Simulation summary

At the r2SCAN level, As2 Bi2 Pd1 Pt7 (No. 139) shows an absorptive part of the interband relative permittivity at 3 eV of 13 and an absorptive part of the interband relative permittivity at 5 eV of 5.7. According to r2SCAN, Ag1 Ca2 Ga5 (No. 63) has an absorptive part of the interband relative permittivity at 0.5 eV of 47, an absorptive part of the interband relative permittivity at 0.75 eV of 52, an absorptive part of the interband relative permittivity at 1 eV of 44, an absorptive part of the interband relative permittivity at 1.25 eV of 31, an absorptive part of the interband relative permittivity at 1.5 eV of 32 and an absorptive part of the interband relative permittivity at 2 eV of 25. At the r2SCAN level, YScAu2Ga2 (P-3m1) shows an absorptive part of the interband relative permittivity at 3 eV of 10 and an absorptive part of the interband relative permittivity at 5 eV of 11. According to r2SCAN, Pd1 Ru1 Sc1 Y1 (No. 216) has an absorptive part of the interband relative permittivity at 0.5 eV of 89, an absorptive part of the interband relative permittivity at 0.75 eV of 54, an absorptive part of the interband relative permittivity at 1 eV of 40, an absorptive part of the interband relative permittivity at 1.25 eV of 26, an absorptive part of the interband relative permittivity at 1.5 eV of 19 and an absorptive part of the interband relative permittivity at 2 eV of 11. At the r2SCAN level, Al12 Ca2 Cu5 (No. 166) shows an absorptive part of the interband relative permittivity at 3 eV of 13 and an absorptive part of the interband relative permittivity at 5 eV of 5.1. According to r2SCAN, ordered HfGa0.5Al0.5 (No. 11) has an absorptive part of the interband relative permittivity at 3 eV of 12 and an absorptive part of the interband relative permittivity at 5 eV of 13. According to r2SCAN, RhSbSe (Pmn21) has an absorptive part of the interband relative permittivity at 3 eV of 21 and an absorptive part of the interband relative permittivity at 5 eV of 11. According to r2SCAN, Rh1 Si1 Ti1 (No. 62) has an absorptive part of the interband relative permittivity at 3 eV of 14 and an absorptive part of the interband relative permittivity at 5 eV of 10. At the r2SCAN level, Cu4 Gd3 Sn4 (No. 71) shows an absorptive part of the interband relative permittivity at 0.5 eV of 31, an absorptive part of the interband relative permittivity at 0.75 eV of 23, an absorptive part of the interband relative permittivity at 1 eV of 18, an absorptive part of the interband relative permittivity at 1.25 eV of 20, an absorptive part of the interband relative permittivity at 1.5 eV of 23 and an absorptive part of the interband relative permittivity at 2 eV of 19. At the r2SCAN level, Au1 C2 Ga1 Nb4 (No. 187) shows an absorptive part of the interband relative permittivity at 3 eV of 15 and an absorptive part of the interband relative permittivity at 5 eV of 11. According to r2SCAN, Mo1 Si1 (No. 62) has an absorptive part of the interband relative permittivity at 3 eV of 17 and an absorptive part of the interband relative permittivity at 5 eV of 12. According to r2SCAN, Ga5 Pd2 Y1 (No. 71) has an absorptive part of the interband relative permittivity at 3 eV of 14 and an absorptive part of the interband relative permittivity at 5 eV of 6.2. At the r2SCAN level, Ag2Al5 (R-3m) shows an absorptive part of the interband relative permittivity at 0.5 eV of 177, an absorptive part of the interband relative permittivity at 0.75 eV of 123, an absorptive part of the interband relative permittivity at 1 eV of 71, an absorptive part of the interband relative permittivity at 1.25 eV of 42, an absorptive part of the interband relative permittivity at 1.5 eV of 31 and an absorptive part of the interband relative permittivity at 2 eV of 24. According to r2SCAN, Ca1 Mg2 Pd4 Sn1 (No. 166) has an absorptive part of the interband relative permittivity at 3 eV of 9.6 and an absorptive part of the interband relative permittivity at 5 eV of 4.9. According to r2SCAN+rVV10, In1 Se2 Sn1 (No. 107) has an absorptive part of the interband relative permittivity at 0.5 eV of 0.00, an absorptive part of the interband relative permittivity at 0.75 eV of 0.21, an absorptive part of the interband relative permittivity at 1 eV of 8.4, an absorptive part of the interband relative permittivity at 1.25 eV of 15, an absorptive part of the interband relative permittivity at 1.5 eV of 15 and an absorptive part of the interband relative permittivity at 2 eV of 12. At the r2SCAN level, Sc2SiSe (P4/mmm) shows an absorptive part of the interband relative permittivity at 3 eV of 9.8 and an absorptive part of the interband relative permittivity at 5 eV of 6.2. At the r2SCAN+rVV10 level, Ba1 Bi2 Cd1 (No. 139) shows an absorptive part of the interband relative permittivity at 0.5 eV of 6.4, an absorptive part of the interband relative permittivity at 0.75 eV of 7.3, an absorptive part of the interband relative permittivity at 1 eV of 4.0, an absorptive part of the interband relative permittivity at 1.25 eV of 3.5, an absorptive part of the interband relative permittivity at 1.5 eV of 4.8 and an absorptive part of the interband relative permittivity at 2 eV of 10. According to r2SCAN, Ge4 La2 Rh3 Ti1 (No. 115) has an absorptive part of the interband relative permittivity at 3 eV of 10 and an absorptive part of the interband relative permittivity at 5 eV of 8.6. According to r2SCAN+rVV10, Ga1 Mn1 P1 Sr1 (No. 129) has an absorptive part of the interband relative permittivity at 3 eV of 7.0 and an absorptive part of the interband relative permittivity at 5 eV of 6.1. At the r2SCAN level, Ba2 Hg3 Sn1 (No. 8) shows an absorptive part of the interband relative permittivity at 3 eV of 11 and an absorptive part of the interband relative permittivity at 5 eV of 4.0. At the r2SCAN level, Ag1 B1 Ba2 Pd6 (No. 166) shows an absorptive part of the interband relative permittivity at 3 eV of 9.3 and an absorptive part of the interband relative permittivity at 5 eV of 5.3. At the r2SCAN level, Mn1 Si1 Zr1 (No. 189) shows an absorptive part of the interband relative permittivity at 0.5 eV of 45, an absorptive part of the interband relative permittivity at 0.75 eV of 37, an absorptive part of the interband relative permittivity at 1 eV of 34, an absorptive part of the interband relative permittivity at 1.25 eV of 25, an absorptive part of the interband relative permittivity at 1.5 eV of 24 and an absorptive part of the interband relative permittivity at 2 eV of 23. According to r2SCAN, Ca3 In1 Mg1 (No. 63) has an absorptive part of the interband relative permittivity at 0.5 eV of 79, an absorptive part of the interband relative permittivity at 0.75 eV of 52, an absorptive part of the interband relative permittivity at 1 eV of 32, an absorptive part of the interband relative permittivity at 1.25 eV of 27, an absorptive part of the interband relative permittivity at 1.5 eV of 15 and an absorptive part of the interband relative permittivity at 2 eV of 8.2. At the r2SCAN level, Pd5Pt4In4 (I4/m) shows an absorptive part of the interband relative permittivity at 3 eV of 9.9 and an absorptive part of the interband relative permittivity at 5 eV of 6.9.